DFT results

| Compound | Space group | Case | Theory | Remark | Result |
|---|---|---|---|---|---|
| cubic elemental silicon | #227 | Lomer edge dislocation with an V interstitial, Burgers vector 1/2⟨110⟩, line along ⟨110⟩, glide plane (001), core structure: 5/7 ring, one defect per 15.4 Å of line | r²SCAN | the crystal between the cell's cores is strongly sheared | distance between vanadium and its closest atom in the bulk, charge +1 2.47 angstrom; net charge on the vanadium atom from Löwdin population analysis, for the bulk defect with total charge +1 0.61 e; Hirshfeld μ(V), bulk site, charge state +1 2.41 μB |
| bixbyite diindium trioxide | #206 | As at the O position (As_O), spin-polarized, total moment 0 μB at charge state +3 and 1 μB at charge state +2, not the lowest-energy structure but a metastable one at charge state +3 | HISS | it has rearranged away from the named sites; a lower electronic state was found; one charge is never the lowest (negative U); such values missed their lab check | vertical absorption energy for exciting an electron from the defect at charge +2 to the conduction band 3.45 eV |
| gas-phase ligand swap Ti(N(CH₃)₂)4 + BCl₃ → Ti(N(CH₃)₂)3Cl + BCl₂N(CH₃)₂ | - | - | PW6B95-D3(BJ)//ωB97X-D3(BJ) | not checked against measurements | enthalpy barrier at 298 K with respect to the free reactants on the singlet potential energy surface -118.6 kJ/mol |
| cluster of 5 magnesium atoms on hydroxylated monoclinic HfO₂(1̄11) with terminal and bridging OH densities of 2.3 and 2.3 per nm² | - | unreacted adsorbed state | rev-vdW-DF2 | the same calculation in r2SCAN+rVV10 missed its lab check | heaped or upright minus flat-lying energy difference 0.14 eV |
| adsorbate-free Ir (111) facet | - | surface Ir atom (bonded to 9 Ir, and to W of the adsorbate; 0.2 Å above the adsorbate-free surface's top heavy atom; one of 2 alike) beside the adsorbed product of the step WCl4* → WCl3* + Cl* (earlier: WCl5 dissociates at its bond to Cl), 0.98 nm⁻² coverage | r2SCAN+rVV10 | the product may have lower forms | d_min(Ir–Ir) 2.63 angstrom; largest bond length d(Ir–Ir) 2.93 angstrom; d(Ir–W_ads) 2.39 angstrom |
| an O vacancy near the interface of Al2O3 on As-terminated In0.5Ga0.5As(001) | - | 3.6 Å into the amorphous Al2O3 from interface 2, the lower As-terminated (001) face of In0.5Ga0.5As against Al2O3, at a site bonded to 3 Al | HSE06 | one site in one model | net spin magnetic moment in charge state 0 0.00 μB; shortest Al···Al separation across the vacancy, charge state 0 2.69 angstrom |
| ordered Hf₀.₅Zr₀.₅O₂ | #7 | C–Mg complex (C_O–Mg_Hf), polar orthorhombic phase, Hf and Zr in alternate (001) planes, charge +1, spin 1/2, on the O site with 2 Hf and 1 Zr at a mean 2.11 Å, about C1 symmetry, nucleus: O with 2 Zr at 2.10 to 2.30 Å and 2 Hf at 2.13 to 2.20 Å, 2.61 Å from the atom with the most spin | HSE06 | this charge is never the stable one | ¹⁷O A-tensor eigenvalue of smallest magnitude -8.59 MHz; oxygen-17 hyperfine interaction tensor eigenvalue with the middle absolute value -8.69 MHz; largest-magnitude principal value of the ¹⁷O hyperfine tensor -19.1 MHz; core spin-polarisation contribution to A_iso(¹⁷O) 2.35 MHz |
| hydrogen-covered (112̄0) surface of 4H-SiC | - | reaction Al(CH3)3(g) + H* → Al(CH3)2* + CH4(g) (exchange with a surface group; the two bonds swap partners) at a surface Si atom, lateral cell size 1.07 nm² | RPBE//r2SCAN+rVV10 | not checked against measurements | ΔE_ads of the pre-reaction complex (negative when bound) 0.19 eV; E_rxn (non-interacting reactants to non-interacting products) 0.25 eV; net energy change for adsorption plus surface reaction, starting from separated reactants and excluding product desorption 0.40 eV; energy change on desorption of the product molecule (adsorbed → gas) -0.14 eV |
| rutile SnO2 | P42/mnm | Cr on Sn's site, charge 0, spin 1, about D2h symmetry | PBEsol on HSE06 geometries | - | net unpaired spin on all chromium atoms combined 1.95 electrons; net unpaired spin on all oxygen atoms combined 0.00 electrons; net unpaired spin on all tin atoms combined 0.05 electrons |
| (101) surface of α-cristobalite SiO₂ with 4.9 Q³ silanols per nm² | - | reaction O-ZnMe* + NH3 → O-Zn(NH2)* + CH4 (co-reactant's ligand exchange; following O-H* + ZnMe2 → O-ZnMe* + CH4; the grafted Zn is bonded to one O of the surface), lateral cell size 1.63 nm² | r2SCAN+rVV10 | not checked against measurements | ΔE_ads of the pre-reaction complex (negative when bound) -0.97 eV; E_rxn (non-interacting reactants to non-interacting products) -0.30 eV; final-state energy with the by-product desorbed, referenced to the isolated reactants (best site found) -0.64 eV; net energy change for adsorption plus surface reaction, starting from separated reactants and excluding product desorption -0.44 eV; energy change on desorption of the product molecule (adsorbed → gas) 0.14 eV |
| reaction Rh(MeCp)(chd)* → Rh(chd)* + (MeCp)* on Rh(111) precovered with 1.3 (MeCp) per nm² | - | 1.57 nm² cell, chd: 1,3-cyclohexadiene | harmonic transition-state theory on rev-vdW-DF2 | this method missed its lab check on clean surfaces' barriers; the saddle is mainly another motion than the bond's breaking; may be too fast, as any rise to the separated fragments isn't counted | log10(k1/s⁻¹), forward step, T = 200 °C 6.1; log10(k1/s⁻¹), forward step, T = 300 °C 7.0; log10(k1/s⁻¹), forward step, T = 400 °C 7.7 |
| a shorted capacitor of polar (Pca21) HfO2 (001) between Ti-ended TiN(111) electrodes | - | 8 cation planes thick, rock-salt TiN strained to fit the film, abrupt single-domain model, polarization counted from cubic fluorite, with 1/2 O added for each outermost cation at its top interface, polarized away from the top interface | r2SCAN+rVV10 | not checked against measurements | P⊥ (E = 0, mid-film structure, vs. cubic fluorite) 56.8 μC/cm²; electric displacement field (D) at the film midplane 57.7 μC/cm²; out-of-plane strain εzz in the middle of the film (vs. bulk at the same in-plane lattice constants) -0.2 %; mean bulk cation–anion polar displacement along the out-of-plane direction 0.29 angstrom |